Computed values

NaCl-type PuAs by DFT (r2SCAN) => net spin moment 2.49 Bohr magnetons per atom [experiment: saturation moment per atom = 0.175 μB]
Ca3CrN3 (Cmcm) by hybrid DFT (HSE06) => net spin moment 0.14 Bohr magnetons per atom
Mn3Fe2Co (Cmm2), (010) surface, 7.9 Å film by DFT (PBEsol) (remark: doubtful) => net spin moment 1.54 Bohr magnetons per atom
(100)-oriented beta-BiFeO₃ surface, d_slab = 8.3 Å by DFT (r2SCAN) (remark: not the ground state) => net spin moment 1.00 Bohr magnetons per atom